We ran GGA-PBEsol on intermetallic Nb$_3$Co$_8$Pt (space group P3m1) and found that its volume is 12.0 Å³ per atom. When MgSe$_6$SiY$_2$ (space group R$\bar{3}$) is calculated with r²SCAN, the volume is 24.7 Å³ per atom.